formula & space group & case & theory & remark & result \\
\hline
4H-SiC & - & Si-site Fe, in its lowest form at each charge & DD-r2SCAN & the spin is unsure; not checked against measurements & lowest principal value of the elastic dipole (positive if it expands the crystal) (charge +1, Fermi level at the valence band top) 1.8 eV; middle principal value of the elastic dipole (positive if it expands the crystal) (charge +1, Fermi level at the valence band top) 1.8 eV; highest principal value of the elastic dipole (positive if it expands the crystal) (charge +1, Fermi level at the valence band top) 6.0 eV \\
zinc-blende GaP & F$\bar{4}$3m & Si interstitial, in the lowest form on its migration path & HSE06 & a rival form or path lies close; not checked against measurements & lowest principal value of the elastic dipole (positive if it expands the crystal) (charge 0) 5.8 eV; middle principal value of the elastic dipole (positive if it expands the crystal) (charge 0) 11.5 eV; highest principal value of the elastic dipole (positive if it expands the crystal) (charge 0) 22.3 eV \\
monoclinic Ga$_2$O$_3$ & - & Li-N pair (Li$_\text{i}$–N$_\text{O}$), in its lowest form at each charge & DD-r2SCAN & not checked against measurements & lowest principal value of the elastic dipole (positive if it expands the crystal) (charge 0) 4.0 eV; middle principal value of the elastic dipole (positive if it expands the crystal) (charge 0) 8.6 eV; highest principal value of the elastic dipole (positive if it expands the crystal) (charge 0) 16.7 eV \\
β-Si$_3$N$_4$ & P6$_3$/m & O-B pair (O$_\text{N}$–B$_\text{Si}$), in its lowest form at each charge & DD-r2SCAN & not checked against measurements & lowest principal value of the elastic dipole (positive if it expands the crystal) (charge 0) -14.9 eV; middle principal value of the elastic dipole (positive if it expands the crystal) (charge 0) -9.2 eV; highest principal value of the elastic dipole (positive if it expands the crystal) (charge 0) 1.5 eV \\
face-centered cubic Ir & - & vacancy-Mg pair (V$_\text{Ir}$–Mg$_\text{Ir}$), in the lowest form on its migration path & RPBE & the same calculation in PBEsol missed its lab check & lowest principal value of the elastic dipole (positive if it expands the crystal) -10.0 eV; middle principal value of the elastic dipole (positive if it expands the crystal) -7.8 eV; highest principal value of the elastic dipole (positive if it expands the crystal) -5.3 eV \\
monoclinic InGaZnO$_4$ & P2/m & O-W pair (O$_\text{i}$–W$_\text{In}$), with its cations ordered, in its lowest form at each charge & DD-r2SCAN & not checked against measurements & lowest principal value of the elastic dipole (positive if it expands the crystal) (charge +3, Fermi level at the valence band top) -0.5 eV; middle principal value of the elastic dipole (positive if it expands the crystal) (charge +3, Fermi level at the valence band top) 11.8 eV; highest principal value of the elastic dipole (positive if it expands the crystal) (charge +3, Fermi level at the valence band top) 28.9 eV \\
α-quartz SiO2 & P3221 & C on O's site, in its lowest form at each charge & HSE06 & the supercell may bias an open shell's anisotropy; not checked against measurements & lowest principal value of the elastic dipole (positive if it expands the crystal) (charge -1, Fermi level at the valence band top) -1.3 eV; middle principal value of the elastic dipole (positive if it expands the crystal) (charge -1, Fermi level at the valence band top) 1.4 eV; highest principal value of the elastic dipole (positive if it expands the crystal) (charge -1, Fermi level at the valence band top) 5.5 eV \\
diamond cubic Si & - & Al-Al pair (Al$_\text{Si}$–Al$_\text{Si}$), in its lowest form at each charge & DD-r2SCAN & - & lowest principal value of the elastic dipole (positive if it expands the crystal) (charge -1, Fermi level at the valence band top) 2.1 eV; middle principal value of the elastic dipole (positive if it expands the crystal) (charge -1, Fermi level at the valence band top) 9.3 eV; highest principal value of the elastic dipole (positive if it expands the crystal) (charge -1, Fermi level at the valence band top) 9.3 eV \\
diamond (C) & - & substitutional Ga, in its lowest form at each charge & DD-r2SCAN & - & lowest principal value of the elastic dipole (positive if it expands the crystal) (charge +1, Fermi level at the valence band top) 28.2 eV; middle principal value of the elastic dipole (positive if it expands the crystal) (charge +1, Fermi level at the valence band top) 28.2 eV; highest principal value of the elastic dipole (positive if it expands the crystal) (charge +1, Fermi level at the valence band top) 38.1 eV \\
wurtzite GaN & P63mc & As on N's site next to a vacancy of N, in its lowest form at each charge & DD-r2SCAN & not checked against measurements & lowest principal value of the elastic dipole (positive if it expands the crystal) (charge +1, Fermi level at the valence band top) 16.2 eV; middle principal value of the elastic dipole (positive if it expands the crystal) (charge +1, Fermi level at the valence band top) 22.5 eV; highest principal value of the elastic dipole (positive if it expands the crystal) (charge +1, Fermi level at the valence band top) 23.5 eV \\
MgO & Fm-3m & vacancy of Mg, in its lowest form at each charge & DD-r2SCAN & the supercell may bias an open shell's anisotropy; not checked against measurements & lowest principal value of the elastic dipole (positive if it expands the crystal) (charge -1, Fermi level at the valence band top) 2.1 eV; middle principal value of the elastic dipole (positive if it expands the crystal) (charge -1, Fermi level at the valence band top) 4.2 eV; highest principal value of the elastic dipole (positive if it expands the crystal) (charge -1, Fermi level at the valence band top) 4.2 eV \\
cubic Y$_2$O$_3$ & - & vacancy-Al pair (V$_\text{Y}$–Al$_\text{Y}$), in the lowest form on its migration path & r2SCAN & a rival form or path lies close; not checked against measurements & lowest principal value of the elastic dipole (positive if it expands the crystal) (charge -3, Fermi level at the valence band top) -7.0 eV; middle principal value of the elastic dipole (positive if it expands the crystal) (charge -3, Fermi level at the valence band top) 3.7 eV; highest principal value of the elastic dipole (positive if it expands the crystal) (charge -3, Fermi level at the valence band top) 15.5 eV \\